When Sn(iPr)(NMe2)3 adsorbed on bare Cu(111) (molecularly adsorbed at 0.67 per nm²) is calculated with r2SCAN+rVV10 (remark: partly dissociated, with a bond stretched by over 18%; at best metastable, as a reacted form is lower in r2SCAN+rVV10), the net Bader charge on the adsorbate is -0.38 e and the work function change on adsorption is -0.84 eV.
When randomly placed Al vacancies in Pd2Al3 (P-3m1) (10% of Al sites, equivalent to 6.0 per 100 total lattice sites) is calculated with PBEsol, the shortest distance from Pd to the nearest Pd is 2.78 Å, the shortest distance from Pd to the nearest Al is 2.45 Å and the shortest distance from Al to the nearest Al is 2.79 Å.
When a C atom (in C6H15InN; bonded to 3 H and N; one of 2 alike) of reacted (3-dimethylaminopropyl)dimethylindium (split into C6H15InN (on O) and CH3 (on In)) on bare, unpassivated amorphous InGaZnO4 (areal coverage of 0.86 per square nanometer) is calculated with HSE06 ΔSCF on r2SCAN+rVV10 geometries (remark: its lab check passed, but had no case like this; one small patch, and a learned potential made the glass; other products may be lower), the core-level C 1s binding energy (from the vacuum level of the adsorbate-free surface, calibrated to one measured line) is 291.75 eV.
We ran r2SCAN+rVV10 on gadolinium- and germanium-doped Pca2_1 ZrO2 with the two dopants on 6.25% and 3.12% of the cation sites respectively and 1.56% of the O sites vacant for charge compensation (σ = 0, one Zr29Gd2GeO63 SQS supercell, coherent polarization reversal with polar/spacer layer exchange) (remark: not checked against measurements) and found that its switching barrier is 30.0 meV per formula unit, its energy of the reversed state relative to the start, with the dopants left in place is 23.2 meV per formula unit and its spontaneous polarization (half the charge switched along c) is 44.8 μC/cm².
When CH2CH2OH adsorbed on Ru(0001) is calculated with optB88-vdW//rev-vdW-DF2 (remark: the same calculation in rev-vdW-DF2 missed its lab check), the formation energy (against CH4(g), H2O(g) and H2(g)) is 1.22 eV.
We ran rev-vdW-DF2 on Mo(NH)Br/β-Mo2N(001) (mixed Mo/N termination) and found that its net Bader charge on the adsorbate is -0.63 e, its work function change on adsorption (one adsorbate per 1.08 nm²) is -0.18 eV and its highest harmonic wavenumber of the adsorbate is 3410 cm-1.
When Mg-substituted InAs (F-43m, 1.56% Mg occupancy on the In site, 2.8×10²⁰ cm⁻³) (neutral dopant repeated periodically, cell clamped at the dopant-free r2SCAN+rVV10 lattice, SO coupling ignored) is calculated with r2SCAN (remark: not checked against measurements), the Fermi level below the valence band edge is 0.112 eV and the Fermi level below the conduction band edge is 0.275 eV.
We ran PBEsol on a H–H defect pair (H_i–H_i) in 2H-tungsten(IV) selenide (P63/mmc) (2H polytype, at the measured lattice, charge 0, Ci but nearly C2h symmetry) and found that its bond length H-H (at the defect) is 0.778 Å.
We ran B2GP-PLYP-D3(BJ)//ωB97X-D3(BJ) on the dissociative attachment process e + GeCl2Br2 → Br + GeCl2Br⁻ in the gas phase (remark: not checked against measurements) and found that its thermochemical threshold energy at 0 K is -0.66 eV.
We ran r2SCAN on Au (gold) (Fm-3m) (sheared along [100] on (001), cell otherwise free to relax) and found that its shortest Au-Au distance (among the unstrained crystal's neighbours, at the highest stress) is 2.87 Å and its longest Au-Au distance (among the unstrained crystal's neighbours, at the highest stress) is 3.04 Å.
We ran one-shot HSE06 on r2SCAN+rVV10 orbitals and geometries on an unsupported 8-cation-layer HfO2 (011) slab cleaved from the monoclinic P21/c phase (1 NH3 adsorbed on each surface per 37 Å² cell) (remark: not checked against measurements; sensitive to the arrangement of H; the k-mesh can miss a band edge) and found that its ionisation energy (mean of both faces) is 6.75 eV, its electron affinity (mean of both faces) is 1.02 eV and its computed band gap (counting any surface states) is 5.73 eV.
We ran B3LYP-D4/C-PCM on the sixth transition state in the aqueous cleavage of the Si-N bond of Si(NH2)3-N(SiH3)2 (a cluster model of silicon nitride) by HF with H3O⁺ (3 further explicit waters, etchant at 1 mol/L, its parts already together, associative path; at this point: Si-N breaks) and found that its Si-N distance (bond to the leaving group) is 2.469 Å and its magnitude of the imaginary frequency is 116 cm-1.
When a N–H defect pair (N_C–H_i) in C (carbon) (Fd-3m) (charge +1, spin 1/2, about C3v symmetry, nucleus: C with 1 H at 1.20 Å and 3 C at 1.48 Å, with the most spin) is calculated with HSE06, the isotropic ¹³C hyperfine coupling a is 79.8 MHz, the axial ¹³C hyperfine coupling b (A∥ = a + 2b) is 65.0 MHz, the net spin on the atom (in its Voronoi cell) is 0.413 electrons, the net s spin on the atom (in its PAW sphere) is 0.023 electrons and the net p spin on the atom (in its PAW sphere) is 0.350 electrons.
We ran transition-state theory on ωB97M-V//r2SCAN+rVV10 with a CCSD(T) cluster correction on the etch step (*O)4Si + HF(g) → (*O)3SiF + *OH (HF breaking the Si-O back bond) on bare α-quartz SiO2(0001), closed by siloxane bridges (simulation cell with a 1.44 nm² cross-section parallel to the surface) (remark: r2SCAN+rVV10 missed its lab check on barriers; a higher saddle may lie on the way) and found that its log10 of the rate of crossing the barrier in s⁻¹ (from the gas at 1 Torr, per free site, 25 °C) is -27.5, its log10 of the rate of crossing the barrier in s⁻¹ (from the gas at 1 Torr, per free site, 250 °C) is -14.8, its log10 of the rate of crossing the barrier in s⁻¹ (from the gas at 1 Torr, per free site, 600 °C) is -8.0, its log10 of the rate constant of crossing the barrier in s⁻¹ (from the adsorbed state, 25 °C) is -21.5 and its log10 of the rate constant of crossing the barrier in s⁻¹ (from the adsorbed state, 250 °C) is -7.7.
We ran rev-vdW-DF2 on the reaction HCO* → CO* + H* on Ru/Si-terminated CsCl-type RuSi(110) (remark: not checked against measurements) and found that its reaction energy (each species adsorbed separately) is -0.94 eV.
When Ti(CH3C(CH3)O) adsorbate on Al3Ti(110) with Al termination is calculated with rev-vdW-DF2, the Ti-O bond length within the adsorbate is 2.03 Å and the C-O bond length within the adsorbate is 1.47 Å.
We ran PBEsol + transition-state theory with r2SCAN vibrations on a Ni vacancy in Ni5Al3 (Cmmm) (cell chosen so that a < b) (remark: the same calculation in r2SCAN missed its lab check on diffusion in compounds) and found that its log10 of the defect's own diffusion coefficient in cm²/s at 300 °C (along c) is -18.2.
When Ni replacing Ta in TaSi2 (tantalum disilicide) (P6222) is calculated with r2SCAN, the Bader charge of Ni is -0.20 e, the magnetic moment of Ni is 0.0 μB, the relaxation volume is -3.4 Å³, the shortest Ni-Si distance is 2.37 Å and the shortest Ni-Ta distance is 2.97 Å.
When Si substituting for Mo in free-standing monolayer 2H-MoS2 is calculated with dielectric-dependent range-separated hybrid r2SCAN (remark: such values missed their lab check), the transition level above valence band (-1/-2) is 2.34 eV, the transition level below conduction band (-1/-2) is 0.41 eV and the transition level relative to the vacuum level (-1/-2) is -4.32 eV.
When an unsupported c-ZrO2(111) film (P-43m, 5 cation layers) (2 H2O adsorbed on each surface per 45 Å² cell) is calculated with r2SCAN+rVV10 (remark: not checked against measurements; the film left that phase as it relaxed, and what it became depends on the search; sensitive to the arrangement of H), the mean bond length of OH bound to 3 cations (at the face with the lower vacuum level) is 2.42 Å, the mean Bader charge of OH bound to 3 cations (at the face with the lower vacuum level) is -0.72 e, the mean bond length of H2O bound to 1 cation (at the face with the lower vacuum level) is 2.32 Å and the mean Bader charge of H2O bound to 1 cation (at the face with the lower vacuum level) is 0.01 e.
We ran r2SCAN+rVV10//rev-vdW-DF2 on SiH adsorbed on Rh(211) (1.07 nm² of surface per periodic cell) (remark: the slab's lower magnetic state isn't used) and found that its mean formation energy per adsorbate (15.0 per nm², against SiH4(g) and H2(g)) is -1.56 eV.
We ran DD-r2SCAN on a Ge–O defect pair (Ge_Ga–O_N) in GaN (gallium mononitride) (most favourable atomic arrangement for each defect charge) (remark: the pair may not be bound; its two charges lie on unlike sites or axes; not checked against measurements) and found that its transition level above valence band (+2/0) is 2.88 eV, its pressure coefficient of the transition level's height above the valence band (+2/0) is 10 meV/GPa and its pressure coefficient of the transition level's depth below the conduction band (+2/0) is 27 meV/GPa.
When gaseous RhCl(PF3) (name: chloro(trifluorophosphine)rhodium) is calculated with ωB97M-V//ωB97X-D3(BJ) (remark: a ground state's spin is unsure), the Cl 3p share of the orbital emptied by vertical ionization is 68 %, the Rh 4d share of the orbital emptied by vertical ionization is 26 % and the root-mean-square radius of the orbital emptied by vertical ionization is 1.7 Å.
We ran r2SCAN+rVV10 on a free-standing (101) film of 8 cation layers cut from polar orthorhombic (Pca21) Hf0.5Zr0.5O2 (polar axis c, Hf and Zr in alternate planes, with 1 × (O replaced by N on the positive face and H⁺ added on the negative face) per 37 Å² cell) (remark: not checked against measurements) and found that its change from the bulk in the spacing between cation layers 7 and 8 (counted from the polarization's positive face) is -10.3 %.